In the lab, FeSi (P213) shows a formation enthalpy of -80.3 kJ/mol (298 K).
Q: What does RPBE give for FeSi in Fm-3m (remark: not the ground state)?
A: The heat of formation is 0.3 eV atom⁻¹.

Q: What does r²SCAN give for BaSrTiPbO6 in Pmm2 ((001)-plane biaxial strain: +1.6%)?
A: The average electron effective mass is 0.46 m0.